Computed values

- tetragonal Fe₄MnC₂As [I4/mcm]: PBE theoretical band gap on the k-point mesh, which may exceed the true gap (0 if below 0.1 eV) 0.00 eV
- Mg2SSe [P-4m2]: PBE lowest optical phonon frequency at Γ (imaginary shown as negative) 102.8 1/cm, one-third of the trace of the high-frequency dielectric tensor 4.344, directionally averaged long-wavelength refractive index 2.084, linear birefringence (e-ray index minus o-ray index) 0.002